(1 1 0) La$_2$Au$_3$Ge surface in Fmmm | r²SCAN | work function 3.4 eV
CaIr2B2 in Fddd, (110) surface | r²SCAN | work function 4.6 eV
(1 0 0) Ni$_7$Ga$_3$ surface in C2/m | r²SCAN | work function 4.5 eV
Sc4Ir7Ge6 in Im-3m, (211) surface | r²SCAN | work function 4.2 eV